Computed values

optB86b-vdW on r²SCAN geometries predicts that Ge on Ti's site in RuTi (space group Pm-3m) (rich limits set by the pure elements or spontaneous vacancies, ignoring other compounds) (remark: not checked against measurements) has a defect formation energy of dissolved Ge, Ru-rich chemical potentials, bulk Ge reference of -1.11 eV and a defect formation energy of dissolved Ge, Ti-rich chemical potentials, bulk Ge reference of 0.42 eV. r²SCAN+rVV10 gives the band of the antisymmetric deformation of CH3 bonded to Al and Ru (2 modes per cell) at the reacting site after the step AlMe3 → AlMe2* + Me* on uncovered (0001) face of ruthenium (supercell cross-section 1.0 nm²) (remark: not checked against measurements; the product may have lower forms) a surface-normal component of the infrared intensity per cell of 0.1 km/mol. r²SCAN ΔSCF on r²SCAN+rVV10 geometries predicts that a surface O atom (bonded to H and 2 Hf, and to Hf of the adsorbate; 0.2 Å above the adsorbate-free surface's top heavy atom) beside intact adsorbed HfCp(NMe2)3 on hydroxylated m-HfO2(001) slab with 7.6 bridge-bonded OH per nm² of surface (adsorption density 0.95 nm⁻²) (remark: its lab check passed, but had no case like this; partly dissociated, with a bond stretched by over 18%; at best metastable, as a reacted form is lower) has a binding energy Eb of the oxygen 1s level with respect to the vacuum level of the surface without adsorbates (calibrated to one measured line) of 536.75 eV, an O 1s BE shift from the substrate signal of 1.45 eV, an initial-state O 1s chemical shift referenced to the substrate signal of 0.68 eV and a final-state (screening) contribution to the O 1s binding energy shift from the substrate line of 0.77 eV. HSE06-D3(BJ)//r²SCAN+rVV10 gives the reaction O-H* + Si(OEt)4 + H2O → O-Si(OEt)3* + EtOH + H2O (first ligand exchange) on α-cristobalite SiO2(101) with a single-silanol surface concentration of 4.9 × 10¹⁴ cm⁻² (slab area 1.63 nm² per cell) (remark: not checked against measurements) a joint adsorption energy of both molecules before reaction, negative if bound of -2.11 eV, an overall reaction energy ΔE (isolated reactants → isolated products) of -0.94 eV, a ΔE from infinitely separated reactants to infinitely separated products for the best of the sites tested of -1.17 eV, an energy of reaction with all products still adsorbed, relative to the isolated reactants of -2.02 eV and a desorption energy of both gaseous products of 1.08 eV.